First-principles data

compound & symmetry & case & method & remark & result \\
\hline
interstitial O in amorphous InGaZnO4 & - & at a site where it rests at charge 0 as a peroxide ion, with O bonded to Ga at 1.85 Å, In at 2.28 Å, In at 2.29 Å, and O bonded to Zn at 1.96 Å, In at 2.22 Å & HSE06 (relaxed in HSE06) & a learned potential made the glass; not checked against measurements, and a related check on crystals missed; one site in one model & (0/−1) defect level below the bottom of the conduction band 0.63 eV; (−1/−2) defect level below the bottom of the conduction band 1.43 eV; (0/−2) defect level above the top of the valence band 1.49 eV; (0/−1) defect level above the top of the valence band 1.89 eV; (−1/−2) defect level above the top of the valence band 1.10 eV \\
amorphous HfF4 & - & reaction Hf(NMe2)* + 3 F* → Hf vacancy + HfF3(NMe2)(g) at a top Hf atom (originally bonded to 6 F), 1.39 nm² slab cell & r2SCAN+rVV10 & not checked against measurements; one site of one small amorphous model & desorption energy (E_des) of the etch product 3.32 eV \\
chlorine transfer from adsorbed Al(CH3CH(CH2)CH3)Cl to the Al/Ni-terminated NiAl(110) surface leaving adsorbed Al(CH3CH(CH2)CH3) & - & - & optB88-vdW//rev-vdW-DF2 & the same calculation in rev-vdW-DF2 missed its lab check; no saddle was found on the path; the top lies below the separated reactants or products & top of the proposed energy profile, referenced to the adsorbed reactant 0.47 eV \\
MgO & Fm-3m & P on O's site, neutral, 1 unpaired electron, 1e20 defects/cm³ & r2SCAN + T-matrix and Boltzmann transport & this method missed its lab check; leaves out scattering by the defect's spin or reorientation; the change in the bonds probably reaches beyond the atoms calculated & mean phonon scattering rate at 2 THz due solely to defect-induced IFC changes 2.2 ns⁻¹; mean phonon scattering rate at 3 THz due solely to defect-induced IFC changes 16 ns⁻¹; mean phonon scattering rate at 4 THz due solely to defect-induced IFC changes 78 ns⁻¹; mean phonon scattering rate at 6 THz due solely to defect-induced IFC changes 280 ns⁻¹; mean phonon scattering rate at 8 THz due solely to defect-induced IFC changes 230 ns⁻¹; mean phonon scattering rate at 12 THz due solely to defect-induced IFC changes 260 ns⁻¹ \\
XeF2 adsorbed on OH-terminated amorphous Al2O3 (7.2 OH nm⁻²) & - & adsorbed without dissociation, 0.90/nm² & rev-vdW-DF2//r2SCAN+rVV10 & not checked against measurements; one small patch, and a learned potential made the glass; the surface is metastable, as it has a lower form; at best metastable, as a reacted form is lower in r2SCAN+rVV10 & energy of adsorption, negative when adsorption is favorable -0.76 eV \\
BNB_ads on molybdenum (110) & - & - & r2SCAN+rVV10//rev-vdW-DF2 & the same calculation in rev-vdW-DF2 missed its lab check & formation energy E_f with respect to gaseous BH3, NH3 and H2 -3.54 eV \\
gas-phase DI channel e⁻ + IrCl3(NH2) → 2e⁻ + IrCl2(NH2)⁺ + Cl & - & - & CCSD(T)//ωB97X-D3(BJ) & not checked against measurements & 0 K thermochemical threshold energy 10.94 eV \\
aluminum nitride & - & aluminum on the nitrogen site (Al_N), charge +3, spin 1/2, about C1 symmetry, nucleus: N with 4 Al at 1.81 to 1.89 Å, 3.07 Å from the atom with the most spin & DD-PBE0 on HSE06 geometries & this charge is never the stable one & ¹⁴N isotropic hyperfine coupling constant 16.3 MHz; nitrogen-14 anisotropic hyperfine parameter (A∥ − a)/2 3.14 MHz; e²Qq/h (¹⁴N) 0.52 MHz; site spin magnetisation (Voronoi-cell integration) 0.065 electrons \\
reaction MeCpH* → (MeCp)* + H* on Ru(0001) & - & MeCpH: 1-methylcyclopentadiene & optB88-vdW//rev-vdW-DF2 & not checked against measurements & reaction energy with each species adsorbed separately -0.62 eV \\
the gas-phase ion-pair formation e⁻ + MoCl(NCMe)2 → MoCl(NCMe)⁻ + MeCN⁺ + e⁻ & - & NCMe: acetonitrile & ωB97M-V//ωB97X-D3(BJ) & not checked against measurements; spin-contaminated & 0 K thermochemical threshold energy 11.52 eV \\
InAl7N8 & Cm & interstitial Co, an ordered alloy & G0W0@r2SCAN + r2SCAN relaxation energies & a lower state may be missing; less sure for a partly filled d or f shell; an unsure finite-size correction; the host's gap may be too narrow; not converged with the cell's size; not checked against measurements & (+3/+2) defect level above the top of the valence band 1.11 eV \\
transition state for the gas-phase abstraction reaction WF5 + H → WF4 + HF & - & singlet pathway & ωB97X-D3(BJ) & spin-contaminated & breaking W–F bond length 1.94 Å; W–F Mayer BO (bond being broken) 0.78; length of the developing hydrogen–fluorine bond 1.42 Å; Mayer bond index for the forming H-F bond 0.18 \\